We ran r2SCAN+U on Ca2NiSbO6 in #11 and found that its free-carrier plasma frequency is 0.22 eV, its Fermi velocity v_F (rms) is 0.88 ×10⁵ m/s, its ω_p,min is 0.18 eV, its ω_p,max is 0.25 eV, its ρλ along the most favorable axis is 878 ×10⁻¹⁶ Ω m² and its spin polarization of the current is 100 %.

We ran DFT (r2SCAN) on HfZr2Ni2Pd2As4 in #6 and found that its free-carrier plasma frequency is 0.99 eV, its Fermi velocity v_F (rms) is 2.38 ×10⁵ m/s, its bulk resistivity × electron mean free path is 127 ×10⁻¹⁶ Ω m², its ω_p,min is 0.75 eV, its ω_p,max is 1.13 eV and its ρλ along the most favorable axis is 90.9 ×10⁻¹⁶ Ω m².

When YSc3Ir4 in #123 is calculated with DFT (r2SCAN), the free-carrier plasma frequency is 4.86 eV, the Fermi velocity v_F (rms) is 7.47 ×10⁵ m/s, the bulk resistivity × electron mean free path is 16.9 ×10⁻¹⁶ Ω m², the ω_p,min is 4.09 eV, the ω_p,max is 6.11 eV and the ρλ along the most favorable axis is 9.51 ×10⁻¹⁶ Ω m².

When YZr2Zn in #71 is calculated with DFT (r2SCAN), the free-carrier plasma frequency is 3.52 eV, the Fermi velocity v_F (rms) is 3.84 ×10⁵ m/s, the bulk resistivity × electron mean free path is 16.1 ×10⁻¹⁶ Ω m², the ω_p,min is 2.75 eV, the ω_p,max is 4.16 eV and the ρλ along the most favorable axis is 12.0 ×10⁻¹⁶ Ω m².

When La2Pt4GeP3 in P-4m2 is calculated with DFT (r2SCAN), the free-carrier plasma frequency is 3.94 eV, the Fermi velocity v_F (rms) is 5.48 ×10⁵ m/s, the bulk resistivity × electron mean free path is 18.4 ×10⁻¹⁶ Ω m², the ω_p,min is 2.86 eV, the ω_p,max is 4.38 eV and the ρλ along the most favorable axis is 15.0 ×10⁻¹⁶ Ω m².

When NbTeSe4 in C2/c is calculated with r2SCAN+rVV10, the free-carrier plasma frequency is 1.86 eV, the Fermi velocity v_F (rms) is 2.95 ×10⁵ m/s, the bulk resistivity × electron mean free path is 49.6 ×10⁻¹⁶ Ω m², the ω_p,min is 1.18 eV, the ω_p,max is 2.72 eV and the ρλ along the most favorable axis is 26.8 ×10⁻¹⁶ Ω m².

When Rb8Au5Br in #82 is calculated with DFT (r2SCAN), the free-carrier plasma frequency is 1.02 eV, the Fermi velocity v_F (rms) is 1.63 ×10⁵ m/s, the bulk resistivity × electron mean free path is 84.9 ×10⁻¹⁶ Ω m², the ω_p,min is 0.81 eV, the ω_p,max is 1.10 eV and the ρλ along the most favorable axis is 74.2 ×10⁻¹⁶ Ω m².

When La3MgCu3 in #63 is calculated with DFT (r2SCAN), the free-carrier plasma frequency is 2.70 eV, the Fermi velocity v_F (rms) is 3.04 ×10⁵ m/s, the bulk resistivity × electron mean free path is 22.4 ×10⁻¹⁶ Ω m², the ω_p,min is 2.43 eV, the ω_p,max is 3.05 eV and the ρλ along the most favorable axis is 18.8 ×10⁻¹⁶ Ω m².